Computed values

We ran r2SCAN+U on cubic In2Fe2O7 [Fd-3m, cubic] and found that its total magnetic moment per atom is 0.7 μB per atom. We ran r2SCAN on tetragonal PdCo2Si2 [P4/mbm, tetragonal] and found that its total magnetic moment per atom is 0.0 μB per atom.